DFT results

| Compound | Space group | Case | Functional | Remark | Result |
|---|---|---|---|---|---|
| L21 TiCu2Al | - | chromium-on-titanium substitution (Cr_Ti), substituted fraction x = 1/8 | LDA | - | density of electronic states g(E) within roughly 0.4 eV on either side of the Fermi level 0.471 states/eV per atom; spin polarization P close to the Fermi level 15.75 %; cell spin magnetic moment 3.342 Bohr magnetons; maximum spin magnetic moment on a single atom 3.200 Bohr magnetons |
| ScHf2Co4Si4 | C2/m | - | PBEsol | doubtful: it relaxed to a cell whose proportions differ from the given one's by over 8% | density of electronic states g(E) within roughly 0.4 eV on either side of the Fermi level 0.636 states/eV per atom |